## Ti<sub>3</sub>CN<sub>2</sub> (001) surface (I4/mmm, No. 139), film thickness 19.1 Å
r²SCAN+rVV10 results
remark: doubtful: it includes the strain energy of another functional's geometry
E<sub>surf</sub>: 1.6 J m⁻²

## alpha-PbF2 (Pnma), (010) surface, 3.9 Å film
LAK results
remark: doubtful: it includes the strain energy of another functional's geometry
E<sub>surf</sub>: 0.3 J m⁻²

## Al<sub>2</sub>In<sub>2</sub>AuCo (11-20) surface (R-3m, No. 166), film thickness 6.3 Å
PET-OMat-S (machine-learned potential) results
E<sub>surf</sub>: 1.0 J m⁻²

## Ni (Fm-3m), (001) surface, 15.6 Å film
PBEsol results
E<sub>surf</sub>: 2.7 J m⁻²
expt.: Ni (Fm-3m): mean surface energy = 1.86 J/m² (in ultra high vacuum or helium)

## Hf<sub>4</sub>C<sub>3</sub>N (11-20) surface (R-3m, No. 166), film thickness 6.6 Å
r²SCAN results
remark: doubtful: it includes the strain energy of another functional's geometry
E<sub>surf</sub>: 3.6 J m⁻²

## Al<sub>5</sub>Ni<sub>4</sub>Co (110) surface (P4/mmm, No. 123), film thickness 8.0 Å
MEAM (force field) results
E<sub>surf</sub>: 1.5 J m⁻²

## tetragonal diplatinum silicide (100) surface, film thickness 7.9 Å
PBE results
remark: doubtful: it includes the strain energy of another functional's geometry
E<sub>surf</sub>: 1.6 J m⁻²

## SnCdLi (11-20) surface (P6<sub>3</sub>/mmc, No. 194), film thickness 4.8 Å
PET-MAD-S 1.6 (machine-learned potential) results
E<sub>surf</sub>: 0.5 J m⁻²

## wurtzite cadmium telluride (11-20) surface, film thickness 7.0 Å
PBEsol results
remark: doubtful: it includes the strain energy of another functional's geometry
E<sub>surf</sub>: 0.3 J m⁻²

## WTiCP (11-20) surface (R3m, No. 160), film thickness 9.4 Å
PBE results
remark: doubtful: it includes the strain energy of another functional's geometry
E<sub>surf</sub>: 2.1 J m⁻²

## orthorhombic zinc monoarsenide (010) surface, film thickness 3.7 Å
PBE results
E<sub>surf</sub>: 0.4 J m⁻²

## titanium aluminide (TiAl) (P4/nmm, No. 129), (100) face, film thickness 9.8 Å
r²SCAN+rVV10 results
remark: doubtful: it includes the strain energy of another functional's geometry
E<sub>surf</sub>: 2.0 J m⁻²

## theta-aluminum oxide (001) surface, film thickness 10.9 Å
PBEsol results
remark: doubtful: it includes the strain energy of another functional's geometry
E<sub>surf</sub>: 2.1 J m⁻²
expt.: Al2O3 (phase not stated): mean surface energy = 0.9 J/m²

## Hg<sub>3</sub>S<sub>2</sub>Se (100) surface (I-4m2, No. 119), film thickness 4.2 Å
PBEsol results
E<sub>surf</sub>: 0.2 J m⁻²

## B2 FeCo (Pm-3m), (110) surface, 8.0 Å film
PET-OMat-S (machine-learned potential) results
E<sub>surf</sub>: 2.3 J m⁻²

## AlGaInAs<sub>3</sub> (010) surface (Imm2, No. 44), film thickness 6.2 Å
WC results
remark: doubtful: it includes the strain energy of another functional's geometry
E<sub>surf</sub>: 0.7 J m⁻²

## ZnCu (11-20) surface (R-3m, No. 166), film thickness 5.2 Å
PBEsol results
E<sub>surf</sub>: 1.9 J m⁻²

## B<sub>2</sub>NP (11-20) surface (R3m, No. 160), film thickness 5.8 Å
vdW-DF results
remark: doubtful: it includes the strain energy of another functional's geometry
E<sub>surf</sub>: -0.1 J m⁻²

## rock salt ytterbium monotelluride (001) surface, film thickness 15.6 Å
PBEsol results
E<sub>surf</sub>: 0.4 J m⁻²

## CdZnTe2 (R3m), (11-20) surface, 9.0 Å film
PET-OMAD-S (machine-learned potential) results
E<sub>surf</sub>: 0.3 J m⁻²

## MoWSi<sub>4</sub> (110) surface (P4/mmm, No. 123), film thickness 6.8 Å
r²SCAN results
E<sub>surf</sub>: 2.3 J m⁻²

## β-silicon nitride (0001) surface, film thickness 7.3 Å
rVV10 results
remark: doubtful: it includes the strain energy of another functional's geometry
E<sub>surf</sub>: 2.9 J m⁻²
expt.: Si3N4 (phase not stated): mean surface energy = 1.8 J/m² (clean powder)

## rhombohedral AlBiO<sub>3</sub> (11-20) surface (R3c, No. 161), film thickness 5.4 Å
SevenNet-l3i5 (machine-learned potential) results
E<sub>surf</sub>: 0.7 J m⁻²

## Pd<sub>2</sub>LaSb<sub>2</sub> (100) surface (P4/nmm, No. 129), film thickness 9.4 Å
PET-OMAD-S (machine-learned potential) results
E<sub>surf</sub>: 0.7 J m⁻²

## NiFeB<sub>2</sub> (010) surface (Amm2, No. 38), film thickness 8.4 Å
CHGNet 0.3.0 (machine-learned potential) results
E<sub>surf</sub>: 1.5 J m⁻²

## AuMg<sub>5</sub> (10-10) surface (R32, No. 155), film thickness 4.6 Å
LDA results
remark: doubtful: it includes the strain energy of another functional's geometry
E<sub>surf</sub>: 1.0 J m⁻²

## Mo<sub>2</sub>WTa<sub>2</sub> (010) surface (Fmmm, No. 69), film thickness 9.1 Å
PBEsol results
E<sub>surf</sub>: 3.0 J m⁻²

## B33 ZrNi (Cmcm), (010) surface, 9.9 Å film
PET-OMAD-S (machine-learned potential) results
E<sub>surf</sub>: 1.4 J m⁻²

## Co2NiSi6 (P-3m1), (10-10) surface, 6.6 Å film
r²SCAN results
remark: doubtful: it includes the strain energy of another functional's geometry
E<sub>surf</sub>: 2.1 J m⁻²

## Hg2SSe (P3m1), (11-20) surface, 8.5 Å film
PBEsol results
E<sub>surf</sub>: 0.2 J m⁻²

## Al<sub>3</sub>N<sub>2</sub>As (11-20) surface (P3m1, No. 156), film thickness 9.8 Å
PBEsol results
E<sub>surf</sub>: 0.5 J m⁻²

## Sn<sub>2</sub>GeSeTe<sub>2</sub> (11-20) surface (P3m1, No. 156), film thickness 4.3 Å
SCAN results
remark: doubtful: it includes the strain energy of another functional's geometry
E<sub>surf</sub>: 0.2 J m⁻²